Computed values

Heusler SnFeRu₂ by r2SCAN → N(EF) including spin-orbit coupling 0.47 per eV per atom
tetragonal Bi₂AgPd₅ in I4/mmm by r2SCAN → N(EF) including spin-orbit coupling 0.41 per eV per atom
tetragonal CuPt₆Ir in I4/mmm by r2SCAN → N(EF) including spin-orbit coupling 0.92 per eV per atom, spin-orbit-corrected cohesive energy E_coh 5.16 eV/atom
monoclinic Au₅Ag₇ in C2/m by r2SCAN → N(EF) including spin-orbit coupling 0.27 per eV per atom
orthorhombic BiIn₅Mg₄ in Pmmm by r2SCAN → N(EF) including spin-orbit coupling 0.39 per eV per atom
tetragonal PtPd₃Sr₂Ge₄ in P4̄m2 by r2SCAN → N(EF) including spin-orbit coupling 0.44 per eV per atom
tetragonal AgPd₉Ta₂ in P4/mmm by r2SCAN → N(EF) including spin-orbit coupling 0.20 per eV per atom
Cu3Au12Zn in P4/mmm by r2SCAN → N(EF) including spin-orbit coupling 0.29 per eV per atom
tetragonal Ru₂LaSb₂ in P4/nmm by r2SCAN → N(EF) including spin-orbit coupling 0.60 per eV per atom
monoclinic Ba₆Sb₂I₃Cl in C2/m by r²SCAN+rVV10 → N(EF) including spin-orbit coupling 0.39 per eV per atom
cubic IrFeZrHf in F4̄3m by r2SCAN → N(EF) including spin-orbit coupling 0.37 per eV per atom, spin-orbit-corrected cohesive energy E_coh 6.25 eV/atom
WRh2 in Pnma by r2SCAN → N(EF) including spin-orbit coupling 0.49 per eV per atom, spin-orbit-corrected cohesive energy E_coh 6.29 eV/atom
Ba2CeAcSe4 in P2/m by r²SCAN+rVV10 → N(EF) including spin-orbit coupling 0.60 per eV per atom
tetragonal MnCuTe₂ in P4̄m2 by r²SCAN+rVV10 → N(EF) including spin-orbit coupling 0.39 per eV per atom
BaTiTe3 in P63/mmc by r²SCAN+rVV10 → N(EF) including spin-orbit coupling 0.34 per eV per atom
tetragonal SnGa₇ in I4/mmm by r2SCAN → N(EF) including spin-orbit coupling 0.38 per eV per atom
orthorhombic Au₃NiLa₃ in Imm2 by r2SCAN → N(EF) including spin-orbit coupling 0.71 per eV per atom
orthorhombic MoW₂B in Cmcm by r2SCAN → N(EF) including spin-orbit coupling 0.51 per eV per atom
tetragonal Au₂PdNi in P4/mmm by r2SCAN → N(EF) including spin-orbit coupling 0.69 per eV per atom
tetragonal PtRuBa₂P in P4/nmm by r²SCAN+rVV10 → N(EF) including spin-orbit coupling 0.43 per eV per atom
orthorhombic Sc₂Te in Immm by r2SCAN → N(EF) including spin-orbit coupling 0.56 per eV per atom
orthorhombic Y₃LaSb₄ in Cmmm by r²SCAN+rVV10 → N(EF) including spin-orbit coupling 0.10 per eV per atom
rhombohedral InMn₃I₈ in R3̄m by r²SCAN+U+rVV10 → N(EF) including spin-orbit coupling 0.23 per eV per atom
monoclinic Au₈Pt₂Pd in C2/m by r2SCAN → N(EF) including spin-orbit coupling 0.32 per eV per atom